Computed values

According to LC-ωPBE-D3(BJ)/SMD//B3LYP-D4, the Si–Si oxidation reaction between the HO2⁻ anion and the Si(SiH3)F2–SiH3 molecular cluster model of silicon in water (microsolvated with 1 extra H2O, 1 mol·L⁻¹ etchant, oxidation in several steps) (remark: this method missed its lab check; no saddle was found, so a constrained structure stands in for it; with so few waters the separated reactants lie too high, so the etchant seems too reactive) has a Gibbs free energy of the first transition state (Si-O bond formation) relative to the separated reactants at 25 °C of 25.1 kJ/mol.
According to HISS, an interstitial C atom close to the interface between SiO2 and 4H-SiC(1-100) (1.0 Å into the amorphous SiO2 from interface 2, bonded to 1 C + 1 O at charge +2, bonded to 1 C + 1 O + 1 Si at charge -2, Fermi level at the VBM of 4H-SiC, against graphite) (remark: one site in one model; includes a wider rearrangement of the stack; the defect moves or rebonds away from this site; not converged with the cell's size; not checked against measurements) has a defect formation energy E_f for q = 0 of 1.24 eV.
According to transition-state theory on HSE06//r²SCAN+rVV10 with r²SCAN+rVV10's prefactor, a single Si adatom on bare MgO(100) (remark: the same calculation in r2SCAN+rVV10 missed its lab check on barriers; assumes that the spin changes freely along the path) has an adatom hop rate per path along the easy diffusion direction at 25 °C of 0.00080 s⁻¹, an adatom hop rate per path along the easy diffusion direction at 100 °C of 1.0 s⁻¹, an adatom hop rate per path along the easy diffusion direction at 250 °C of 3400 s⁻¹ and an adatom hop rate per path along the easy diffusion direction at 400 °C of 310000 s⁻¹.
According to CCSD(T)//ωB97X-D3(BJ), the gas-phase reaction BBr3(C4H8O) → BBr3 + C4H8O (thf: tetrahydrofuran) (remark: not checked against measurements) has a bond dissociation energy D_0 of 0.89 eV.
According to r²SCAN+rVV10 with HSE06 band edges, Pd at an interstitial site in In3AlAs4 [P-43m] (atomically ordered alloy, each species in equilibrium with its pure elemental phase) (remark: a lower state may be missing; not checked against measurements) has a defect formation energy with EF halfway between the VBM and CBM of 0.82 eV and a q minimizing the formation energy E_f(q) at EF = Eg/2 above the VBM of 0.00 e.
According to PBEsol, the band of the Si-O stretch of OH bonded to Si (the higher in wavenumber of 2 such; one mode per cell) at the reacting site after the step O-Ru(C5H5)(CO)2* + H2O → O-Ru(OH)(CO)2* + CpH (earlier: RuCpEt(CO)2 binds at O-H and loses Et as C2H6) on Q³ α-cristobalite SiO2(101) surface (4.9 SiOH nm⁻²) (A_cell = 1.6 nm²) (remark: not checked against measurements; the product may have lower forms) has an out-of-plane IR intensity per cell of 36 km/mol.
According to r2SCAN, Si at the Σ5 (001) twist boundary in face-centred cubic Cu (solute swapped for a Cu atom 1.1 Å from the plane of the boundary, one per 0.64 nm² of boundary area) (remark: this method missed its lab check) has an E_seg relative to a substitutional site in bulk Cu (negative if bound) of -0.14 eV.
According to transition-state theory on RPBE//r²SCAN+rVV10, the reaction N-SiH(NH2)(NMe2)* + NH3 → N-SiH(NH2)2* + HNMe2 (co-reactant's ligand exchange; following N-H* + SiH(NMe2)3 → N-SiH(NMe2)2* + HNMe2 and then N-SiH(NMe2)2* + NH3 → N-SiH(NH2)(NMe2)* + HNMe2; the grafted Si is bonded to one NH of the surface) on (0001)-oriented beta-Si3N4 with surface concentrations of 6.0 NH2/nm2 and 6.0 NH/nm2 (lateral cell size 1.50 nm²) (remark: r2SCAN+rVV10 missed its lab check on barriers) has a decadic logarithm of the rate of passage over the barrier (s⁻¹ per empty site) starting from gas at 1 Torr and 100 °C of -20.2, a decadic logarithm of the rate of passage over the barrier (s⁻¹ per empty site) starting from gas at 1 Torr and 200 °C of -15.6, a decadic logarithm of the rate of passage over the barrier (s⁻¹ per empty site) starting from gas at 1 Torr and 300 °C of -12.6 and a decadic logarithm of the rate of passage over the barrier (s⁻¹ per empty site) starting from gas at 1 Torr and 400 °C of -10.4.
At the HSE06 level, a complex of O-site N and O-site N in bixbyite In2O3 [Ia-3] (charge +2, spin 1, about C2 symmetry, nucleus: O with 4 In at 2.16 to 2.23 Å, 2.83 Å from the atom with the most spin, mean of 2 alike) shows a ¹⁷O A-tensor eigenvalue of smallest magnitude of -4.25 MHz, a principal component of A(¹⁷O) with the second-largest magnitude of -5.62 MHz, a ¹⁷O principal hyperfine coupling constant (largest in magnitude) of -9.47 MHz and a core spin-polarisation contribution to A_iso(¹⁷O) of 1.62 MHz.
At the r²SCAN+rVV10 with HSE06 band edges level, Hf-site Cu in CdI2-type HfS2 (remark: less sure for a partly filled d or f shell; a charge may not be stable; this method missed its lab check) shows a charge-state transition level (+1/0) referenced to the VBM of 0.07 eV, a charge-state transition level (+1/0) under the CBM of 1.79 eV, a charge-state transition level (0/-1) referenced to the VBM of 0.30 eV and a charge-state transition level (0/-1) under the CBM of 1.56 eV.
At the HSE06 level, Hf0.75Zr0.25O2:Gd (Pca2₁, 12.5% cation-site substitution, 3.12% of O sites vacant for charge balance) (fully relaxed, one Hf21Zr7Gd4O62 special quasirandom structure (SQS), single-domain, x_1 along the long axis and x_3 along P, with P referenced to fluorite) (remark: not checked against measurements) shows a second-order elastic constant C11 of 316 GPa, a second-order elastic constant C22 of 380 GPa, a second-order elastic constant C33 of 384 GPa, a second-order elastic constant C23 of 129 GPa, a second-order elastic constant C13 of 102 GPa and a second-order elastic constant C12 of 133 GPa.
At the PW6B95-D3(BJ)//ωB97X-D3(BJ) level, the gas-phase ligand exchange ScCp2Cl + Zn(C2H5)2 → Sc(C2H5)Cp2 + Zn(C2H5)Cl (remark: not checked against measurements) shows a 298 K reaction enthalpy of 55.5 kJ/mol.